OH-terminated α-cristobalite SiO2(101) with 4.9 single Si-OH groups per nm², band of the Si-O stretch of OH bonded to Hf and Si (one mode per cell) at the reacting site after the step O-Hf(OMe)3* + H2S → O-Hf(OMe)2(SH)* + MeOH (earlier: Hf(OMe)4 monomer binds at O-H and loses OMe as MeOH), A_cell = 1.6 nm²
functional: r2SCAN+rVV10
remark: the product may have lower forms; less sure, as it couples to atoms that were held
assigned motion's contribution to the vibrational band: 74 %